First-principles data

| crystal | functional | centroid of the Yb-projected phonon DOS [cm-1] | centroid of the Ag-projected phonon DOS [cm-1] |
|---|---|---|---|
| CsCl-type YbAg | DFT-r2SCAN | 78 | 74 |